Simulation summary

orthorhombic K6O2ClBr (Cmmm, #65), neutral He_i, 30-atom supercell, referenced to the pure elements | SevenNet-0 (machine-learned potential) | ΔEf -0.71 eV
rhombohedral B5PAs3Sb (R3m, #160), neutral B_As (site 3 of 3), 40-atom supercell, referenced to the pure elements | DFT-r2SCAN (remark: doubtful) | ΔEf 2.48 eV
Mo4NiCuAl10 (Pmmm), neutral Al vacancy (next to 6 Al, 2 Cu and 4 Mo), 32-atom cell, from the pure elements | PET-OMat-S (machine-learned potential) | ΔEf 2.50 eV
cubic Mg7Au (Fm-3m, #225), neutral O_i, gold-rich, 64 atoms/cell | DFT (LDA) (remark: doubtful) | ΔEf -5.42 eV